First-principles data

The (0001) surface of MnAl2Si [P63/mmc] was studied in r2SCAN, where its work function equals 3.70 eV.
Ni$_2$Sc$_3$Si$_2$I [P6$_3$/mmc] was studied in r2SCAN, where its density equals 4.84 g/cm³, its energy above competing phases equals 53 meV/atom, its cohesive energy equals 4.90 eV/atom and its states at Fermi level equals 0.41 per eV per atom.
the WTa$_7$Si$_{16}$ (311) surface [P222] was studied in r2SCAN, where its surface energy equals 1.89 J/m2.
Al2Si2O7 [C2/c] was studied in r2SCAN, where its formation energy equals -3.15 eV/atom. Experiment gives Al2Si2O7 (metakaolinite) a formation enthalpy of -792.7 kcal/mol (298 K).
Hf$_2$ScRbSe$_6$ [P-31m] was studied in r²SCAN+rVV10, where its bulk modulus equals 26 GPa.
Within r²SCAN+rVV10, Pb$_2$In$_2$LaK [I4/mmm] is found to have a magnetic moment of 0.00 μB/atom.
AcPd5Si [P4/mmm] was studied in r2SCAN, where its bulk modulus equals 129 GPa.
Within r2SCAN, Fe$_5$Sb$_2$Te$_2$ [P4$_2$/m] is found to have a largest atomic moment of 2.89 μB, a magnetisation of 0.87 T, a size of the spin polarisation at Fermi level of 1 % and a lead of parallel spins over the best other order of 16 meV per magnetic atom.